Calculated properties

compound; space group; system; theory; density [g/cm^3]; ΔV/V0 vs. the defect-free crystal with equal site count (uncertainty ≥ 0.5 percentage points) [%]
Al₃Sc; Pm3̄m; randomly placed Ag atoms on Al sites, concentration 16% on the aluminum sublattice, 12.0 per 100 sites overall; DFT-PBEsol; 4.01; 0.8